DFT results

compound, symmetry, system, theory, remark, result
ordered WSi1.5Ge0.5, Amm2, -1.2% uniaxial strain parallel to [100], BLYP, -, calculated band gap 0.00 eV
Ba3Mg6Pt3Ag2Au, Fmm2, -, HSE12s, "doubtful: the average over energy may be far from the value at the Fermi level itself, and can even change the other way", density of states within about 0.4 eV of the Fermi level 0.386 states/eV per atom
Ga4AlN2As3, R3m, "(0001) biaxial strain, ε = +1%", r²SCAN, -, volume 18.0 Å³/atom
CuInSn6, R-3, "uniaxial [1-100] strain of -3.6%, laterally clamped", PBEsol, doubtful, energy relative to the unstrained cell 8.615 meV/atom